DFT results

chlorinated monoclinic HfO2(-111), with 2.3 terminal Cl and 6.9 bridging Cl per nm², reaction Cl* + Hf(MeCp)2Me(OMe) → OMe* + Hf(MeCp)2MeCl (Hf(MeCp)2Me(OMe) = methoxo(methyl)bis(methylcyclopentadienyl)hafnium), 1.31 nm² cell by r2SCAN+rVV10 (remark: not checked against measurements; includes the strain of a crowded layer) → E(adsorbed products) − E(separated reactants) -0.98 eV, ΔE<sub>r</sub> for non-interacting reactants going to non-interacting products -0.36 eV, E<sub>des</sub> of the gaseous product 0.62 eV
clean Cu(111), reaction [C4H7O2]* + HfCl4 → Cl* + [C4H7O2]HfCl3* at a full inhibitor layer of butanoic acid (bound by nPrCOOH → C4H7O2* + ½ H2; 6.1 per nm²), less one molecule per cell,, cell footprint 1.48 nm² by rev-vdW-DF2//r2SCAN+rVV10 (remark: not checked against measurements) → E(adsorbed products) − E(separated reactants) -1.09 eV
TiN(111), with a full layer of O in the places of the next N, and H on one O in three, reaction O-H* + Zr(NMe2)4 → O-Zr(NMe2)3* + HNMe2 (with further changes of bonds; Zr(NMe2)4 = tetrakis(dimethylamido)zirconium), 0.93 nm² cell by rev-vdW-DF2//r2SCAN+rVV10 (remark: not checked against measurements; other bonds change too; the gaseous product is hardly bound there) → E(adsorbed products) − E(separated reactants) -2.92 eV
dried amorphous SiO2, with strained, exposed Si and 1.4 free OH per nm², reaction O-H* + Hf(MeCp)2Me(OMe) → O-Hf(MeCp)2Me* + MeOH (Hf(MeCp)2Me(OMe) = methoxo(methyl)bis(methylcyclopentadienyl)hafnium), 1.45 nm² cell by r2SCAN+rVV10 (remark: not checked against measurements; one patch of a glass that a learned potential made; the slab has a lower form) → ΔE<sub>r</sub> for non-interacting reactants going to non-interacting products -0.88 eV
clean Ru(0001), reaction Hf(NMe2)4 → C8H23HfN4* + H* (by C-H scission; Hf(NMe2)4 = tetrakis(dimethylamido)hafnium) at a full inhibitor layer of p-toluidine (bound by toluidine → C7H8N* + ½ H2; 1.9 per nm²), cell footprint 1.57 nm² by r2SCAN+rVV10 (remark: not checked against measurements) → E(adsorbed products) − E(separated reactants) -0.24 eV
clean W(110), reaction Hf(NMe2)4 → C8H23HfN4* + H* (by C-H scission; Hf(NMe2)4 = tetrakis(dimethylamido)hafnium) at a full inhibitor layer of pinacolborane (bound by HBpin → BC6H12O2* + ½ H2; 2.7 per nm²), cell footprint 1.48 nm² by r2SCAN+rVV10 (remark: not checked against measurements; a product has no bond to the surface, and might desorb) → E(adsorbed products) − E(separated reactants) 0.03 eV
Si(110), with one H on each top Si atom, reaction Si-H* + MoCl5 → Si-MoCl4* + HCl, 1.25 nm² cell by rev-vdW-DF2//r2SCAN+rVV10 (remark: not checked against measurements) → E(adsorbed products) − E(separated reactants) 0.53 eV, ΔE<sub>r</sub> for non-interacting reactants going to non-interacting products 0.70 eV, reaction energy from the separated reactants to the separated products, with the surface annealed 0.40 eV, E<sub>des</sub> of the gaseous product 0.17 eV
clean Mo(110), reaction C4H10N* + H2 → BuNH2 + H* at a full inhibitor layer of butylamine (bound by BuNH2 → C4H10N* + ½ H2; 5.9 per nm²), cell footprint 1.54 nm² by RPBE//r2SCAN+rVV10 (remark: r2SCAN+rVV10 missed its lab check on layers' densities and losses) → E(adsorbed products) − E(separated reactants) -0.13 eV, ΔE<sub>r</sub> for non-interacting reactants going to non-interacting products -1.03 eV, E<sub>des</sub> of the gaseous product -0.89 eV